the reaction Ru(acac)3* → Ru(acac)2* + acac* on Ru(0001) precovered with 12.6 Si per nm², 1.59 nm² cell, acac: acetylacetonate by harmonic transition-state theory on rev-vdW-DF2 (remark: this method missed its lab check on clean surfaces' barriers; the surface itself rearranges; an adsorbed state may be short-lived; the layer has a lower arrangement that the search missed; the search may have missed a lower arrangement of the layer; the path may rise further; only an estimate, as no saddle converged; may be too fast, as any rise to the separated fragments isn't counted) → base-10 logarithm of the forward reaction rate constant in s⁻¹ at 200 °C 6.1, base-10 logarithm of the forward reaction rate constant in s⁻¹ at 300 °C 7.1, base-10 logarithm of the forward reaction rate constant in s⁻¹ at 400 °C 7.8